Calculated properties

Calculations on holes in BaZnCl4 (space group Pbcn) with r2SCAN + SOC yield a 300 K Seebeck coefficient when doped to 1e+18 carriers per cubic centimeter of 605 μV K⁻¹, a 300 K Seebeck coefficient when doped to 1e+19 carriers per cubic centimeter of 408 μV K⁻¹, a 300 K Seebeck coefficient when doped to 1e+20 carriers per cubic centimeter of 222 μV K⁻¹ and a 300 K Seebeck coefficient when doped to 1e+21 carriers per cubic centimeter of 95 μV K⁻¹. Calculations on holes in the valence band of BaAs2O6 (space group #162) with r2SCAN + SOC yield a 300 K Seebeck coefficient when doped to 1e+18 carriers per cubic centimeter of 791 μV K⁻¹, a 300 K Seebeck coefficient when doped to 1e+19 carriers per cubic centimeter of 592 μV K⁻¹, a 300 K Seebeck coefficient when doped to 1e+20 carriers per cubic centimeter of 394 μV K⁻¹ and a 300 K Seebeck coefficient when doped to 1e+21 carriers per cubic centimeter of 199 μV K⁻¹.